DFT results

r2SCAN predicts that MnFeN2 (space group #115) has a highest magnetic moment on any atom of 3.21 Bohr magnetons, a saturation magnetization of 0.27 T and an absolute DOS spin polarization at EF of 86 %.
r²SCAN+U gives FeAlSb2O8 (space group P2/m) an enthalpy of formation of -2.04 eV per atom.